Computed values

crystal  space group  theory  E_form [eV per atom]
WMn2O7  Cc  r2SCAN+U+rVV10  -1.90
Ni4Mn  I4/m  r²SCAN  -0.11